rev-vdW-DF2 run on CH3CH2O on Ir(111) in the presence of preadsorbed Cp (1.9 × 10¹⁴ cm⁻²), A = 1.61 nm² (remark: the layer has a lower arrangement that the search missed) finished: shortest bond from adsorbate O to surface Ir = 2.02 Å, longest C-H bond length within the adsorbate = 1.12 Å, C-C bond length within the adsorbate = 1.52 Å, C-O bond length within the adsorbate = 1.40 Å